DFT results

InSbSe (Pm), at 300 kelvin | r²SCAN+rVV10 | v_median of heat carriers along the axis of largest κ: 1.2 km s⁻¹ | median relaxation time of heat-carrying phonons along the highest-κ direction: 26 ps
HoPS (Pnma), at 300 kelvin | r2SCAN meta-GGA | cutoff frequency for 50% of the phonon heat transport in 100 nm grains: 80 cm-1 | cutoff frequency for 90% of the phonon heat transport in 100 nm grains: 193 cm-1
alpha-Pd3Mg | r2SCAN meta-GGA | rms atomic displacement of magnesium per Cartesian direction at 298 K: 0.092 Å | rms atomic displacement of palladium per Cartesian direction at 298 K: 0.082 Å
Cr2NaCs3O8 (P-3m1) | r2SCAN meta-GGA | rms atomic displacement of cesium per Cartesian direction at 0 K: 0.049 Å | rms atomic displacement of sodium per Cartesian direction at 0 K: 0.075 Å | rms atomic displacement of chromium per Cartesian direction at 0 K: 0.046 Å | rms atomic displacement of oxygen per Cartesian direction at 0 K: 0.077 Å
scheelite YLF | r2SCAN meta-GGA | ωLO,max: 587 cm-1
GaSiAsS (P3m1) | r²SCAN+rVV10 and r²SCAN | frequency of the strongest IR mode: 285 cm-1 | intensity of the strongest IR band: 507 km/mol | combined IR intensity of all vibrational modes: 741 km/mol | ωLO,max: 459 cm-1
α-pentatantalum trisilicide (I4/mcm) | r2SCAN meta-GGA | vibrational free energy at 50 K: 43 meV/atom | vibrational free energy at 100 K: 40 meV/atom | vibrational free energy at 200 K: 26 meV/atom | vibrational free energy at 298 K: 1 meV/atom | vibrational free energy at 600 K: -113 meV/atom | vibrational free energy at 1000 K: -324 meV/atom
Ba2CoTeO6 (Fm-3m) | r²SCAN+U | shortest Te–O distance: 1.94 Å | shortest Co–O distance: 2.14 Å | shortest Ba–O distance: 2.89 Å